Calculated properties

## ScGaOBr2 (Cmcm)
r²SCAN+rVV10 with independent particles and HSE06's gap, at 589 nm results
Δn at 589 nm (for hν < direct Eg): 0.050
refractive index at 589 nm (for photon energies below the direct gap): 2.28